First-principles data

PBE run on luzonite-type In0.25Ga0.75P finished: formation energy = -0.35 eV per atom
PBEsol run on ordered ZnSe0.5Te0.5 (space group P3m1) finished: formation energy = -0.50 eV per atom
LDA run on WSSe (space group Cm) (remark: doubtful: it includes the strain energy of another functional's geometry) finished: formation energy = -0.81 eV per atom
optB88-vdW run on Sn4S5Se3 (space group Cm) (remark: doubtful: it includes the strain energy of another functional's geometry) finished: formation energy = -0.38 eV per atom
PET-MAD-S 1.6 (machine-learned potential) run on ordered In0.5Al0.125Ga0.375As0.5Sb0.5 (space group R3m) finished: formation energy = -0.32 eV per atom
PBE+D3 run on ordered Na1.75Li0.25Se (space group P-43m) (remark: doubtful: it includes the strain energy of another functional's geometry) finished: formation energy = -1.10 eV per atom
PBE run on ZrWC (space group P3m1) finished: formation energy = -0.38 eV per atom
PET-OMat-S (machine-learned potential) run on Mg3Sn (space group P63/mmc) finished: formation energy = -0.11 eV per atom
r2SCAN+D4 run on alpha-cadmium sulfate (space group Pmn2_1) (remark: doubtful: it includes the strain energy of another functional's geometry) finished: formation energy = -1.58 eV per atom; vs observed: formation enthalpy -926.17 kJ/mol (298 K)
PET-OMAD-S (machine-learned potential) run on SnSiGe2 (space group Cm) finished: formation energy = 0.05 eV per atom
r2SCAN+rVV10 run on BiSbSTe2 (space group R3m) finished: formation energy = -0.28 eV per atom
r2SCAN run on ordered Na2Se0.25S0.75 (space group Pm-3m) (remark: doubtful: it includes the strain energy of another functional's geometry) finished: formation energy = -1.27 eV per atom